Simulation summary

- Ca7GeNb8F48 (space group R3m): DFT (r2SCAN) energy of formation -3.52 eV per atom